Computed values

r²SCAN run on TiPd4Al intermetallic (C2/m) finished: resistivity times mean free path along worst axis = 15.9 ×10⁻¹⁶ Ω m²
r²SCAN run on rubidium potassium rhenium hydride RbKReH9 (Pnma) finished: mean electron effective mass = 4.00 electron masses
r²SCAN run on YZnSn intermetallic (P6_3/mmc) finished: volume = 23.1 Å³ per atom
r²SCAN run on ZrSi2-type LuGe2 finished: nearest neighbours (Ge–Ge) = 2.53 Å, nearest neighbours (Lu–Ge) = 2.88 Å
r2SCAN+rVV10 run on barium silver indium telluride Ba2AgInTe5 (Cmc2_1) finished: theoretical least direct gap with spin-orbit coupling = 0.51 eV
r²SCAN run on GdDyO2(OH)2 (Pm) finished: nearest neighbours (O–H) = 0.96 Å, nearest neighbours (Dy–O) = 2.27 Å, nearest neighbours (Gd–O) = 2.29 Å
r²SCAN run on cesium lead fluoride Cs2PbF5 (Immm) finished: states at Fermi level with spin-orbit coupling = 0.14 per eV per atom
r2SCAN+rVV10 run on C14H13NO4 (Pc) finished: electrons per atom (filled shells, N 2p) = 3.5, band centre from the valence band top (filled shells, N 2p) = -5.79 eV
r²SCAN run on La2Ni6GaSi (C2/m) finished: plasma frequency = 2.68 eV, rms Fermi velocity = 2.59 ×10⁵ m/s, resistivity times mean free path = 19.3 ×10⁻¹⁶ Ω m², lowest plasma frequency = 2.52 eV, highest plasma frequency = 2.97 eV, resistivity times mean free path along best axis = 16.4 ×10⁻¹⁶ Ω m²
r²SCAN run on Y3Ni11Ge4 (P63/mmc) finished: mean Bader charge (Y) = 1.62 e, mean Bader charge (Ni) = -0.32 e, mean Bader charge (Ge) = -0.32 e
r²SCAN run on Cu2AgSn intermetallic (Fm-3m) finished: shear modulus = 24.7 GPa, Young's modulus = 69.1 GPa, Poisson ratio = 0.40, density = 9.39 g/cm³, hydrostatic bulk modulus = 111 GPa, universal anisotropy index = 11
r2SCAN+SOC run on titanium cobalt ruthenium silicide TiCoRuSi (F-43m) finished: orbital moments (spins along c, Co) = 0.031 μB, orbital moments (spins along a, Co) = 0.029 μB